Calculated properties

| crystal | case | theory | remark | result |
|---|---|---|---|---|
| interstitial hydrogen near the interface between Si<sub>2</sub>N<sub>2</sub>O and Si(001) | depth 1.3 Å in Si (interface 2), bonded to 2 Si in charge state +1 and to 1 Si in charge state -1 | HSE06 | one site in one model; this method missed its lab check | isotropic 29Si hyperfine parameter at the most spin-polarized atom in charge state 0 -279.7 MHz |
| V_Ge near the SiO<sub>2</sub>/Si<sub>0.75</sub>Ge<sub>0.25</sub>(110) interface with Si<sub>0.75</sub>Ge<sub>0.25</sub> coherently strained to Si | depth in Si<sub>0.75</sub>Ge<sub>0.25</sub> = 8.7 Å relative to interface 1, first-shell neighbours 2×Ge, 2×Si | HSE06 | one site in one model; this method missed its lab check | isotropic 29Si hyperfine parameter at the most spin-polarized atom in charge state +1 -308.0 MHz |